## trigonal Ta2N [P-31m], scandium impurity atoms dissolved, rich limits from the elemental reference phases or the onset of spontaneous vacancy formation, neglecting secondary compound phases
optB86b-vdW on r²SCAN geometries results
remark: the same calculation in r2SCAN missed its lab check
equilibrium E_a for Ta-vacancy-assisted diffusion from the ground-state site, Ta-rich: 6.31 eV
activation energy for Ta-vacancy-mediated diffusion at equilibrium under N-rich conditions, referenced to the most stable site: 4.76 eV

## hexagonal TaN [P-62m], potassium impurity atoms dissolved, rich limits from the elemental reference phases or the onset of spontaneous vacancy formation, neglecting secondary compound phases
optB86b-vdW on r²SCAN geometries results
remark: the same calculation in r2SCAN missed its lab check; may not be converged with the cell's size; this route is in doubt
equilibrium E_a for Ta-vacancy-assisted diffusion from the ground-state site, Ta-rich: 7.04 eV
activation energy for Ta-vacancy-mediated diffusion at equilibrium under N-rich conditions, referenced to the most stable site: 4.36 eV

## trigonal Ta2C [P-3m1], calcium impurity atoms dissolved, rich limits from the elemental reference phases or the onset of spontaneous vacancy formation, neglecting secondary compound phases
RPBE on r²SCAN geometries results
remark: the same calculation in r2SCAN missed its lab check
equilibrium E_a for Ta-vacancy-assisted diffusion from the ground-state site, Ta-rich: 7.91 eV
activation energy for Ta-vacancy-mediated diffusion at equilibrium under C-rich conditions, referenced to the most stable site: 6.92 eV